DFT results

Crystal & Space group & Method & Result \\
\hline
AgAu$_{6}$Sn$_{8}$ & R-3, #148 & r²SCAN & E$_{form}$ -0.03 eV atom⁻¹ \\
C$_{2}$H$_{6}$KO$_{10}$P$_{2}$V$_{2}$ & P-1, #2 & r2SCAN+U+rVV10 & per-atom electron population of the occupied C(2p) states 3.4; C 2p-band center vs. VBM (occupied states) -5.27 eV; per-atom electron population of the occupied P(3p) states 1.2; P 3p-band center vs. VBM (occupied states) -6.37 eV; per-atom electron population of the occupied O(2p) states 4.9; O 2p-band center vs. VBM (occupied states) -3.95 eV \\
K$_{2}$PuF$_{6}$ & Immm, #71 & r²SCAN & m*$_{DOS}$ (electrons) 13 mₑ; effective density of states for electrons at T = 300 K 1.2e+21 cm⁻³; spacing of the two lowest conduction bands in the spin channel of the CBM 0.33 eV; energy distance to the bottom of the conduction band of opposite spin 0.92 eV; hole effective mass 24 mₑ; m$_{dh}$* 11 mₑ \\
RaIn$_{2}$Po$_{4}$ & I422, #97 & r2SCAN+rVV10 & mean Bader basin volume V$_{Bader}$ of Ra 34.3 Å³; mean Bader basin volume V$_{Bader}$ of In 24.6 Å³; mean Bader basin volume V$_{Bader}$ of Po 49.7 Å³ \\